{"compound": "methyl-terminated amorphous SiO₂ with residual OH (2.8 Si-CH₃ and 1.4 OH per nm²), a model of SiOCH", "system": "reaction C4H12NSi* + H2O → C4H13NOSi + H* at a full inhibitor layer of bis(dimethylamino)dimethylsilane (bound by SiMe2(NMe2)2 + H* → SiC4H12N* + C2H7N; 0.7 per nm²), slab cell with a surface area of 1.45 nm²", "method": "r2SCAN+rVV10", "remark": "one patch of a glass that a learned potential made; the slab may have a lower form", "Bader partial charge on the reacting Si atom in the transition-state structure [e]": 3.08, "Bader partial charge on the reacting H atom in the transition-state structure [e]": 0.66}
{"compound": "amorphous Si₃N₄ surface with 4.3 NH₂ nm⁻² and 4.3 NH nm⁻²", "system": "reaction Mo(CO)6 → MoC6O6(NH2)* (in which the surface's Si-N bond parts, with what it took from the surface in brackets) at a full inhibitor layer of HCOOH (bound by HCOOH + NH2* → CHO2* + NH3; 4.3 per nm²), slab cell with a surface area of 1.16 nm²", "method": "r2SCAN+rVV10", "remark": "one patch of a glass that a learned potential made; the slab has a lower form", "Bader partial charge on the reacting Si atom in the transition-state structure [e]": 3.17, "Bader partial charge on the reacting N atom in the transition-state structure [e]": -1.67, "Bader partial charge on the reacting C atom in the transition-state structure [e]": 0.92, "Bader partial charge on the reacting O atom in the transition-state structure [e]": -1.30}